1. trigonal Co₃Pt₂NiSi₃ [P3m1, no. 156], (112̄0) slab, 7.6 Å thick: PBEsol net spin moment 0.16 μB/atom
2. orthorhombic Co₃Ni [Pmmn, no. 59]: HSE06 (remark: doubtful: the cells may be in different spin or electronic states, so their differences needn't come from the stated change) net spin moment 1.56 μB/atom
3. Hf5MnSb2 [I4/mcm], (101) surface, 7.3 Å film: r2SCAN (remark: doubtful) net spin moment 0.04 μB/atom
4. rhombohedral CoPt₂Ni₄ [R3m, no. 160], (112̄0) slab, 5.2 Å thick: r2SCAN+rVV10 net spin moment 0.88 μB/atom